Simulation summary

Compound, Space group, Case, Theory, Remark, Result
additional Al atom in porous low-k organosilicate (SiCOH) containing two CH3 groups for every three Si, -, "εF = Eg/2, referenced to the VBM", r²SCAN+rVV10 on r²SCAN geometries, not checked against measurements; the glass is a bond-switching model, preferred charge state 1 e
an extra Zn atom in borosilicate glass with four B to 15 Si, -, Fermi level at mid-gap, r²SCAN, not checked against measurements; the glass is a bond-switching model; no lower charge was tried, preferred charge state 0.00 e
"one K interstitial in hydrogenated amorphous silicon carbide, a-SiC:H, at 42% H", -, "εF = Eg/2, referenced to the VBM", r²SCAN+rVV10 on r²SCAN geometries, not checked against measurements; the glass is a bond-switching model, preferred charge state 1 e
one excess Bi atom in methyl-terminated silicate glass (SiCOH) having 2 methyl groups per 3 Si atoms, -, "εF = Eg/2, referenced to the VBM", r²SCAN, not checked against measurements; the glass is a bond-switching model, preferred charge state 0.00 e
added K atom in a-Si2N2O, -, "εF = Eg/2, referenced to the VBM", DD-PBE0 on r²SCAN geometries, not checked against measurements; a learned potential made the glass; the guest binds to a flaw of the glass in some cells, preferred charge state 1 e
added Ni atom in a-CaMgSi2O6, -, "εF = Eg/2, referenced to the VBM", HSE06 on r²SCAN geometries, not checked against measurements; a learned potential made the glass, preferred charge state 2 e
added K atom in a-Si3N4, -, "εF = Eg/2, referenced to the VBM", PBEsol on r²SCAN geometries, not checked against measurements; a learned potential made the glass; the guest binds to a flaw of the glass in some cells, preferred charge state 1 e
added Cu atom in a-WO3, -, "εF = Eg/2, referenced to the VBM", r²SCAN+rVV10 on r²SCAN geometries, not checked against measurements; a learned potential made the glass, preferred charge state 2 e
added K atom in a-Zr2Al2O7, -, "εF = Eg/2, referenced to the VBM", r²SCAN, not checked against measurements; a learned potential made the glass, preferred charge state 1 e
an extra Rb atom in amorphous SiO2, -, Fermi level at mid-gap, r²SCAN+rVV10 on r²SCAN geometries, not checked against measurements; a learned potential made the glass, preferred charge state 1 e
SiC, F-43m, "Si vacancy at the Si core of the Lomer edge dislocation, Burgers vector 1/2⟨110⟩, line along ⟨110⟩, glide plane (001), core structure: 5/7 ring, one defect per 12.3 Å of line", HSE06 on r²SCAN geometries, not checked against measurements; the crystal between the cell's cores is strongly sheared; a neighbour fills the vacancy at the core or in the bulk, "ground-state charge of the core-segregated defect with EF at the middle of the band gap 1 e; stable q (bulk site, EF − EV = Eg/2) 2 e; Fermi level above the bulk VBM at which the defect at the core changes between charge states +2 and +1 1.03 eV; Fermi level above the bulk VBM at which the defect at the core changes between charge states +1 and 0 1.81 eV; charge transition level ε(+2/+1) in the bulk, relative to the VBM 1.43 eV; charge transition level ε(+1/-1) in the bulk, relative to the VBM 2.13 eV"
"an extra K atom in hydrogenated amorphous silicon, with 10% H", -, Fermi level at mid-gap, PBEsol on r²SCAN geometries, not checked against measurements; a learned potential made the glass; this method may prefer other sites, preferred charge state 1 e
an extra Ga atom in amorphous SiO2, -, Fermi level at mid-gap, DD-PBE0 on r²SCAN geometries, not checked against measurements; a learned potential made the glass, preferred charge state 1 e
cubic Si, "Fd-3m, No. 227", "In_Si at the 30° Shockley partial, Burgers vector 1/6⟨112⟩, line along ⟨110⟩, glide plane (111), core structure: glide set, with its core atoms paired along the line, one defect per 15.4 Å of line", HSE06 on r²SCAN geometries, not checked against measurements, "ground-state charge of the core-segregated defect with EF at the middle of the band gap -1 e; stable q (bulk site, EF − EV = Eg/2) -1 e; Fermi level above the bulk VBM at which the defect at the core changes between charge states 0 and -1 0.35 eV; charge transition level ε(0/-1) in the bulk, relative to the VBM 0.13 eV"
added La atom in a-AlN, -, "εF = Eg/2, referenced to the VBM", HSE06 on r²SCAN geometries, not checked against measurements; a learned potential made the glass, preferred charge state 1 e
an extra Co atom in fluorosilicate glass (SiOF) with 7% F, -, Fermi level at mid-gap, r²SCAN, not checked against measurements; the glass is a bond-switching model, preferred charge state 1 e